Simulation summary

Crystal; Symmetry; Case; Functional; Remark; Result; experiment
L12 FeNi₃; -; -; WC; -; "D(E) averaged from about 0.2 eV below to about 0.2 eV above EF 0.704 states/eV per atom; average Fermi velocity 3.124 10⁵ m/s; spin polarisation near the Fermi level -56.76 %; largest local magnetic moment (spin contribution) 2.901 Bohr magnetons"; ordered moment = 2.97 μB (Cu3Au type (L1_2), for Fe, 298 K, neutron diffraction and magnetization)
AlWN₂; P3m1, trigonal; under biaxial strain of +1.2% in the (0001) plane; GGA-PBEsol; -; "D(E) averaged from about 0.2 eV below to about 0.2 eV above EF 0.680 states/eV per atom; average Fermi velocity 2.437 10⁵ m/s; elastic strain energy 3.976 meV atom⁻¹; direction-averaged in-plane stress σip (positive for tension) 5.185 GPa"; -
TiS; F4̄3m, cubic; -; PW91; -; "D(E) averaged from about 0.2 eV below to about 0.2 eV above EF 1.337 states/eV per atom; average Fermi velocity 2.543 10⁵ m/s; spin polarisation near the Fermi level 54.94 %; largest local magnetic moment (spin contribution) 0.639 Bohr magnetons"; -
VAlAs₂I₂; Cm, monoclinic; uniaxial strain ε = -4.5% along [010]; DFT-LDA; -; "D(E) averaged from about 0.2 eV below to about 0.2 eV above EF 0.512 states/eV per atom; largest local magnetic moment (spin contribution) 0.000 Bohr magnetons"; -
SnIn₅; R32, rhombohedral; under biaxial strain of -1% in the (0001) plane; DFT-LDA; doubtful: the k-mesh, or the interpolation on it, may be too coarse; D(E) averaged from about 0.2 eV below to about 0.2 eV above EF 0.502 states/eV per atom; -
IrNiCl₆; C2, monoclinic; -; r²SCAN; -; "D(E) averaged from about 0.2 eV below to about 0.2 eV above EF 0.585 states/eV per atom; spin polarisation near the Fermi level 91.47 %; largest local magnetic moment (spin contribution) 1.439 Bohr magnetons"; -
Co2Pd2SiGe; P3m1; on the lattice of Co2Ni2SiGe; LDA (VWN); -; D(E) averaged from about 0.2 eV below to about 0.2 eV above EF 0.591 states/eV per atom; -
ReMoS₄; P6̄m2, hexagonal; -; optB88-vdW; -; D(E) averaged from about 0.2 eV below to about 0.2 eV above EF 0.570 states/eV per atom; -
WMoC2; Pmm2; -1.6% uniaxial strain along [010]; r²SCAN; -; "D(E) averaged from about 0.2 eV below to about 0.2 eV above EF 0.165 states/eV per atom; average Fermi velocity 5.357 10⁵ m/s; elastic strain energy 5.041 meV atom⁻¹; axial stress under uniaxial loading (tensile positive) -9.775 GPa"; -
Ga₂AsSb; P3m1, trigonal; constrained to the In₂AsSb lattice; r²SCAN; -; D(E) averaged from about 0.2 eV below to about 0.2 eV above EF 0.051 states/eV per atom; -
SnSiTe; P4/nmm, tetragonal; under biaxial strain of +0.8% in the (001) plane; rVV10; -; "D(E) averaged from about 0.2 eV below to about 0.2 eV above EF 0.483 states/eV per atom; direction-averaged in-plane stress σip (positive for tension) 0.702 GPa"; -
Co2CuAl2; I4/mmm; -; GGA-PBE; -; "D(E) averaged from about 0.2 eV below to about 0.2 eV above EF 0.701 states/eV per atom; spin polarisation near the Fermi level -52.34 %; largest local magnetic moment (spin contribution) 1.312 Bohr magnetons"; -